Simulation summary

[transition-state theory on rev-vdW-DF2//r²SCAN+rVV10] bare ruthenium(0001), reaction Hf(NMe2)4 → C8H23HfN4* + H* (by C-H scission; Hf(NMe2)4 = tetrakis(dimethylamido)hafnium) at a full inhibitor layer of methanethiol (bound by MeSH → CH3S* + ½ H2; 6.3 per nm²), 1.57 nm² slab cell, gas phase at 10 Pa (remark: not checked against measurements; with estimated vibrations): Arrhenius activation energy of the reaction from the adsorbed state (250 °C) = 1.88 eV, log10 of the rate constant of the reaction from the adsorbed state in s⁻¹ (250 °C) = -9.5, log10 of the reverse rate constant in s⁻¹ (250 °C) = 6.3, log10 of the reaction probability per collision (250 °C) = -24.1
[transition-state theory on HSE06-D3(BJ)//r²SCAN+rVV10] hydroxylated α-Al2O3(0001), with 15.3 bridging OH per nm², reaction O-H* + Hf(OtBu)4 → O-Hf(OtBu)3* + tBuOH (first ligand exchange), 1.37 nm² cell (remark: r2SCAN+rVV10 missed its lab check on barriers; crowded by its periodic images): log10 of the rate constant of crossing the barrier in s⁻¹ (from the adsorbed state, 100 °C) = 8.1, log10 of the rate constant of crossing the barrier in s⁻¹ (from the adsorbed state, 200 °C) = 9.1, log10 of the rate constant of crossing the barrier in s⁻¹ (from the adsorbed state, 300 °C) = 9.8, log10 of the rate constant of crossing the barrier in s⁻¹ (from the adsorbed state, 400 °C) = 10.2
[r2SCAN] N on O's site in amorphous In-Zn oxide (In:Zn = 1:3), at an O site originally bonded to Zn at 1.96 Å, Zn at 1.96 Å, Zn at 1.99 Å, In at 2.18 Å, Fermi level at the conduction band minimum, against ½N2 and ½O2 (remark: a learned potential made the glass; not checked against measurements, and a related check on crystals missed; a single hole may be bound too weakly; one site in one model; may include the glass's own relaxation): formation energy (charge 0) = 4.66 eV
[r²SCAN on HSE06 geometries] wurtzite GaN (P63mc), Fe on Ga's site next to interstitial H, charge 0, spin 2, about Cs symmetry, nucleus: Ga with 4 N at 1.94 to 1.96 Å, 2.93 Å from the atom with the most spin, mean of 2 alike: quadrupole coupling eQVzz/h of ⁶⁹Ga = -3.30 MHz, net spin on the atom (in its Voronoi cell) = 0.010 electrons
[rev-vdW-DF2//r²SCAN+rVV10] α-AlF3 (11-20), ligand transfer F* + HCl → Cl* + HF, which hands Cl to a top Al atom (originally bonded to 5 F), in-plane supercell area: 1.39 nm2 (remark: not checked against measurements): adsorption energy before reaction (negative if bound) = -0.71 eV, reaction energy (from the separated reactants to the separated products) = 0.28 eV, reaction energy (from the separated reactants to the adsorbed products, before desorption) = -0.83 eV, desorption energy of the gaseous product = 1.11 eV
[r2SCAN] Mo (Im-3m), Ti-N pair (Ti on Mo's site and interstitial N), 108-site supercell, 1.89 Å apart, sharing 4 host neighbours, N beside 5 Mo: shortest N-Mo distance = 1.94 Å
[HISS] titanium on the indium site near the interface of a-HfO2 on a-In2O3, in the amorphous In2O3, 3.0 Å away from interface 1 (remark: one site in one model; shallow levels aren't counted): stable charge with the Fermi level at the VBM of amorphous In2O3 = 3 e, stable charge with the Fermi level at the CBM of amorphous In2O3 = 1 e
[CCSD(T)//ωB97X-D3(BJ)] gaseous C2H3Cl, name: chloroethylene (remark: not checked against measurements; the ion is at best metastable): adiabatic electron affinity (the anion is in loosely held pieces) = -0.11 eV
[r2SCAN] amorphous InGaZnO4 quenched at 270 K/ps, Ga atom (bonded to 4 O; 2.49 Å from the defect) at interstitial H (charge -1; as a hydroxyl; nearest metals Ga at 2.5 Å, Zn at 2.6 Å, Ga at 2.6 Å, In at 2.8 Å and Ga at 3.0 Å) (remark: not checked against measurements; a learned potential made the glass; metals trap two of the electrons, and in HSE06 such forms are almost never as stable as charge +1; includes a lasting rearrangement of the glass; without the cell's charged background, about 0.2 eV higher per unit of positive charge; with the core hole its sign may differ): initial-state Ga 1s binding-energy shift (relative to its element's mean in the defect-free film) = 0.50 eV, initial-state Ga 1s binding-energy shift (relative to the same atom without the defect) = 0.45 eV
[transition-state theory on r²SCAN+rVV10] non-crystalline HfO2 with 6.7 surface OH groups per square nanometer, reaction [C4H9O3P]H* + HfCl4 → [C4H9O3P]HfCl3* + HCl at a full inhibitor layer of butylphosphonic acid (bound by BuPO3H2 + OH* → PC4H10O3* + H2O; 3.3 per nm²), less one molecule per cell,, 1.19 nm² slab cell, gas phase at 10 Pa (remark: not checked against measurements; one patch of a glass that a learned potential made; the reference layer relaxed to a lower form; with estimated vibrations): log10 of the prefactor of the reaction from the adsorbed state in s⁻¹ (250 °C) = 13.1, log10 of the rate constant of the reaction from the adsorbed state in s⁻¹ (250 °C) = 4.5
[optB88-vdW//rev-vdW-DF2] (111) cubic Mo3Al surface (Pm-3n), outer planes as cut: Mo3/Al/Mo3/Al at depths of 0.0/0.7/1.4/2.1 Å (remark: not checked against measurements): work function = 4.29 eV
[r²SCAN+rVV10//rev-vdW-DF2] reaction Ru(EtCp)2(g) + [Al(CH3)2Cl]2(g) → RuAl(s) + Al(CH3)Cl2(g) + 2.12 cyclo[C(CHCH3)CHCHCHCH](g) + 7/10 H2(g) + 2.16 CH4(g) (remark: this method missed its lab check, putting depositions too far uphill): electronic reaction energy = 2.00 eV, reaction free energy with each gas at 1 bar (200 °C) = -1.06 eV, reaction free energy with each gas at 1 bar (300 °C) = -1.63 eV, reaction free energy with each gas at 1 bar (400 °C) = -2.20 eV